DFT results

Hf2Te3S3, atomically thin sheet, +1% in-plane biaxial strain by PBEsol -> mean NN distance 2.539 angstrom, separation of the outermost nuclei along the surface normal 6.397 angstrom, minimum first-shell coordination distance d_min of S 2.094 angstrom, longest center-to-vertex distance in the S coordination polyhedron 2.558 angstrom
Ir5Sn7 in I4mm, -4.5% biaxial strain in the (001) plane by PBE -> density of states within about 0.4 eV of the Fermi energy 0.321 states/eV per atom, strain energy 82.09 meV per atom, average in-plane stress (σxx + σyy)/2 (tensile > 0) -15.49 GPa
Ba2LaTaO6 in C2/m by PBEsol -> D_calc 7.237 g cm⁻³, mean NN distance 2.169 angstrom, unit-cell edge length a 10.44 angstrom, b-axis length 6.046 angstrom, c lattice constant 6.132 angstrom, lattice angle β of the conventional cell 125.1 degrees
rock-salt NaBr in Fm-3m by HSE06 -> theoretical Eg (direct) 5.198 eV; vs experiment: band gap = 7.5 eV (NaCl structure, approximate value)
Sn3Ge2C9 in R3m, at 0.5 GPa by rev-vdW-DF2 -> mean atomic volume 11.9 Å^3/atom
KNaTa2O6 in P4/mmm, biaxially strained by +2.4% in the (110) plane by PBEsol -> theoretical Eg (direct) 2.160 eV
Al2PAs in R3m, +0.5% biaxial strain in the (0001) plane by PET-MAD-S 1.6 (machine-learned potential) -> strain energy 0.602 meV per atom, average in-plane stress (σxx + σyy)/2 (tensile > 0) 0.849 GPa
CuFePt3Ni3 in P-4m2 by PET-OMat-S (machine-learned potential) -> C44 97.26 GPa, isotropic Poisson ratio (VRH) 0.322, longitudinal sound velocity vl (polycrystalline) 4.528 km s⁻¹, transverse acoustic velocity vT in polycrystalline form 2.323 km s⁻¹, ΘD (elastic) 329.8 K
Fe2Co3Ni3 in P4mm by SevenNet-l3i5 (machine-learned potential) -> mean atomic volume 11.1 Å^3/atom
SnSi2Ge3 in Imm2, -1% uniaxial strain along [001] by r2SCAN -> minimum optical phonon frequency ω_min at the Γ point (imaginary modes negative) 72.90 cm⁻¹
YScSi in I4/mmm by PBE -> density of states within about 0.2 eV of the Fermi energy 1.268 states/eV per atom, G_VRH 49.24 GPa, Hill-averaged Young's modulus 121.0 GPa, C11 119.7 GPa, C12 52.87 GPa, C13 37.33 GPa
SiSn in C2/m by PBEsol -> mean atomic volume 26.7 Å^3/atom